First-principles data

1. Ba1 Ga2 Ge2 (space group I4/mmm, No. 139), (100)-oriented surface, 8.9 Å film: r2SCAN+D3(BJ)-ATM surface energy γ 0.63 J/m²
2. Cd1 Hg5 Mg2 Se2 Te6 (space group P1, No. 1): r²SCAN volume 33.5 Å³/atom